Computed values

r2SCAN meta-GGA run on Am2Ti2O5S2 [I4/mmm] finished: density of electronic states at εF = 0.057 per eV per atom
r2SCAN meta-GGA run on Rb2Mg5Tl3 [I4/mmm] finished: density of electronic states at εF = 0.51 per eV per atom